DFT results

Within vdW-DF2, Br_{Te} (4-fold site) in Tl₂Te₃ (space group C2/m, #12) (1-in-18 replacement) (remark: doubtful) is found to have a substitution energy of -0.98 eV.

In experiments on WS2 (P63/mmc), the band gap is 1.35 eV (indirect). Within HSE06, 2H-WS₂ is found to have a calculated band gap of 1.57 eV.

V_{Te}× (5-fold site) in Y₂PbTe₄ (space group P1̄, #2) (35-atom supercell) was studied in HSE06, where its calculated widest gap near the Fermi level equals 0.736 eV and its calculated gap between filled and empty levels equals 0.496 eV.

A (11-20) film of CdInSbSe (about 9 Å thick (on the ordered crystal's own axes), with As for the outermost Sb) was studied in LDA, where its electron affinity equals 4.34 eV.

Si_{Ni}× (next to 5 Si and 3 V) in VNi₂Si₃ (space group R3m, #160) (relative to the pure elements, supercell of 24 atoms) was studied in r²SCAN+rVV10, where its formation energy equals 1.99 eV.

The (110) face of SrScAgSSe₂ (space group Cmcm, #63) (d_slab = 3.8 Å) was studied in r²SCAN, where its surface energy equals 0.67 J/m².

Re_{Ge} in A15 Mo₃Ge (space group Pm3̄n, #223) (1-in-8 replacement) was studied in r²SCAN, where its lattice constant a equals 4.945 Å, its mean distance from the doped site to its 12 nearest neighbours equals 2.773 Å and its change in volume per atom equals 0.638 %.

The (112̄0) face of Mn₂AuN (space group R3̄m, #166) (d_slab = 8.6 Å) was studied in HSE06 (remark: doubtful: it includes the strain energy of another functional's geometry), where its surface energy equals 1.09 J/m².